Calculations on the neutral In vacancy (V_{In}) (site 6 of 6) in In3 N2 P1 [P3m1, no. 156] (36-atom cell, from the pure elements) with HSE06 (remark: doubtful: it includes the strain energy of another functional's geometry) yield a formation energy of 5.57 eV.

With PBEsol, we obtain for the (0001) surface of Co2In3 [P-3m1] (10.5 Å film) a surface energy of 1.23 J/m².

Calculations on an atomically thin sheet of ordered InSe0.5S0.5 with PBEsol (remark: doubtful) yield a hole mass (harmonic mean over directions) of 3.904 m_e.

With r2SCAN+D3(BJ)-ATM+SOC, we obtain for the neutral Ta vacancy (V_{Ta}) (site 2 of 5) in C8 Ta5 Zr3 [Cm, no. 8] (48-atom cell, from the pure elements) (remark: doubtful: it includes the strain energy of another functional's geometry) a formation energy of 5.91 eV.

Calculations on the (10-10) ordered TaW4.5Mo0.5 surface [P-3m1, no. 164] (3.9 Å film) with HSE06 yield a calculated band gap of 0.00 eV.

With r2SCAN, we obtain for ordered LiSrAs0.5P0.5 [Pmc21, no. 26] an electron effective mass of 0.47 electron masses.

Calculations on Pt2 Ti1 [Immm, no. 71] with r2SCAN+SOC yield a density of states within about 0.2 eV of the Fermi level of 0.574 states/eV per atom and a mean Fermi velocity of 4.314 10⁵ m/s.

Calculations on Ag1 Al3 Co2 [P4/mmm, no. 123] with SevenNet-l3i5 (machine-learned potential) yield a shear modulus (Hill average) of 33.69 GPa, a Young's modulus (Hill average) of 92.26 GPa, an elastic constant C11 of 196.8 GPa, an elastic constant C12 of 116.0 GPa, an elastic constant C13 of 90.50 GPa and an elastic constant C33 of 122.1 GPa.